Calculated properties

According to DFT-HSE06, hexagonal CoWAs2 (P63/mmc) has a density of states within about 0.2 eV of the Fermi level of 0.376 states/eV per atom, a shear modulus (Hill average) of 114.8 GPa, a Young's modulus (Hill average) of 289.4 GPa, an elastic constant C11 of 313.1 GPa, an elastic constant C12 of 126.4 GPa and an elastic constant C13 of 149.3 GPa.